zinc blende SiGe in F-43m, vacancy-Sn pair (V_Si–Sn_Ge), an ordered alloy, charge -1, spin 1/2, about Cs symmetry, nucleus: Si with 3 Ge at 2.39 to 2.45 Å and 1 Sn at 2.73 Å, 4.25 Å from the atom with the most spin / r2SCAN on HSE06 geometries (remark: sensitive to the k-mesh; rough, as it's sensitive to the k-mesh; the isotropic part lacks core polarization) / A_iso(²⁹Si) 39.5 MHz / anisotropic ²⁹Si hyperfine constant b (A∥ = a + 2b) 3.32 MHz
4H-SiC, Ge-B pair (Ge_Si–B_Si), 4H polytype, charge 0, spin 1/2, on the hexagonal site of Si and the hexagonal site of Si, about C1 symmetry, nucleus: Si with 4 C at 1.86 to 1.89 Å, 1.86 Å from the atom with the most spin, the higher in isotropic coupling's size of 2 such / DD-PBE0 on HSE06 geometries (remark: the isotropic part lacks core polarization) / A_iso(²⁹Si) 24.0 MHz / anisotropic ²⁹Si hyperfine constant b (A∥ = a + 2b) 0.59 MHz